DFT results

DFT (LDA) run on In5GaP2Sb4 (space group P1), cadmium atom occupying an indium lattice site (site 3 of 5), site fraction 1/10 finished: density of states within about 0.4 eV of the Fermi energy = 0.187 states/eV per atom
DFT-PBEsol run on Rh-Ni-Al compound Rh6NiAl5 (space group Cmmm) finished: density of states within about 0.4 eV of the Fermi energy = 0.541 states/eV per atom, spin polarisation near the Fermi level = -25.74 %, G_VRH = 103.1 GPa, VRH-averaged elastic modulus E = 266.9 GPa, maximum site-projected spin moment = 0.531 μB, Poisson's ratio (Voigt–Reuss–Hill average) = 0.295
DFT-PBEsol run on Ca-Ni-In compound CaNi2In2 (space group P-1) finished: density of states within about 0.4 eV of the Fermi energy = 0.654 states/eV per atom, G_VRH = 26.76 GPa, VRH-averaged elastic modulus E = 71.52 GPa, Poisson's ratio (Voigt–Reuss–Hill average) = 0.337, isotropic aggregate VP = 4.068 km/s, transverse elastic wave velocity in the polycrystal = 2.020 km/s
DFT (LDA) run on TaMoS2Te2 (space group Pm) finished: density of states within about 0.4 eV of the Fermi energy = 0.581 states/eV per atom
WC run on V5Ru6Zn (space group Cmmm) finished: density of states within about 0.4 eV of the Fermi energy = 1.092 states/eV per atom
DFT-PBEsol run on Ag3GaTe4 (space group I-42m) finished: density of states within about 0.4 eV of the Fermi energy = 0.553 states/eV per atom
HSE12 run on L21 NbRu2Al finished: density of states within about 0.4 eV of the Fermi energy = 0.013 states/eV per atom
DFT-PBEsol run on Pt-Pd-Zn compound PtPd9Zn2 (space group P4/mmm), neutral platinum monovacancy, simulation box of 48 atoms finished: density of states within about 0.4 eV of the Fermi energy = 1.042 states/eV per atom
DFT-PBEsol run on TiVAl2 (space group I4/mmm), neutral Al vacancy, 36-atom cell finished: density of states within about 0.4 eV of the Fermi energy = 0.782 states/eV per atom
DFT (r2SCAN) run on Mg2ScZrAu2Ag2 (space group P-4m2), hafnium atom occupying a zirconium lattice site, site fraction 1/4 finished: density of states within about 0.4 eV of the Fermi energy = 0.512 states/eV per atom
DFT-PBEsol run on GeSi5C5Sn (space group Pm), Bi substituting for Sn, 1 in 4 finished: density of states within about 0.4 eV of the Fermi energy = 0.127 states/eV per atom
DFT (r2SCAN) run on Ti-Au compound TiAu4 (space group I4/m) (remark: doubtful: the average over energy may be far from the value at the Fermi level itself, and can even change the other way) finished: density of states within about 0.4 eV of the Fermi energy = 0.718 states/eV per atom
DFT (r2SCAN) run on hafnium digermanide (HfGe2) (space group P3212), scandium atom occupying a hafnium lattice site, site fraction 1/9 finished: density of states within about 0.4 eV of the Fermi energy = 0.372 states/eV per atom
DFT (LDA) run on Sc4CuC2Sb (space group P-6m2), neutral carbon monovacancy, simulation box of 32 atoms finished: density of states within about 0.4 eV of the Fermi energy = 0.608 states/eV per atom
rev-vdW-DF2 run on Ni2In-type Zr2Al finished: density of states within about 0.4 eV of the Fermi energy = 0.968 states/eV per atom, G_VRH = 53.63 GPa, VRH-averaged elastic modulus E = 137.4 GPa, C11 = 177.5 GPa, C12 = 88.09 GPa, C13 = 54.20 GPa
DFT (r2SCAN) run on Fe3Co2Ni3 (space group P3m1), Mn substituting for Fe (site 1 of 3), 8.33% Mn finished: density of states within about 0.4 eV of the Fermi energy = 0.892 states/eV per atom, spin polarisation near the Fermi level = -72.14 %, net spin magnetic moment per cell = 57.86 μB, maximum site-projected spin moment = 3.484 μB
r2SCAN+rVV10 run on chromium nitride Cr3N2 (space group C2/m), phosphorus atom occupying a nitrogen lattice site (site 2 of 3), site fraction 1/18 (remark: doubtful: the run may have ended in a false, metastable or unconverged electronic or spin state) finished: density of states within about 0.4 eV of the Fermi energy = 0.667 states/eV per atom, spin polarisation near the Fermi level = 18.30 %, net spin magnetic moment per cell = 34.36 μB
TM run on barium iridium phosphide BaIr8P4 (space group P-1), sulfur atom occupying a phosphorus lattice site, site fraction 1/8 finished: density of states within about 0.4 eV of the Fermi energy = 0.426 states/eV per atom
r2SCAN-L run on Nb5Ni4P4 (space group P-1) finished: density of states within about 0.4 eV of the Fermi energy = 0.491 states/eV per atom
WC run on β-nickel monoaluminide, zinc atom occupying an aluminum lattice site, Zn doping level: 12.5% finished: density of states within about 0.4 eV of the Fermi energy = 0.478 states/eV per atom
DFT-PBEsol run on Ir-Co-Al compound Ir2CoAl3 (space group P4/mmm), neutral cobalt monovacancy, simulation box of 24 atoms finished: density of states within about 0.4 eV of the Fermi energy = 0.286 states/eV per atom, net spin magnetic moment per cell = 0.083 μB, maximum site-projected spin moment = 0.039 μB
DFT (r2SCAN) run on Ca-Y-Pt-Sn compound CaYPt4Sn2 (space group P-6m2), gold atom occupying a platinum lattice site (next to 3 Ca, 4 Pt, 3 Sn and 1 Y), site fraction 1/16 finished: density of states within about 0.4 eV of the Fermi energy = 0.441 states/eV per atom
DFT-PBEsol run on A15 Ti3Ir (space group Pm-3n), cobalt atom occupying a titanium lattice site, site fraction 1/24 finished: density of states within about 0.4 eV of the Fermi energy = 1.217 states/eV per atom
OFR2 run on Hf-Ti-In compound HfTi2In (space group P4/mmm), zinc atom occupying an indium lattice site, site fraction 1/8 finished: density of states within about 0.4 eV of the Fermi energy = 1.167 states/eV per atom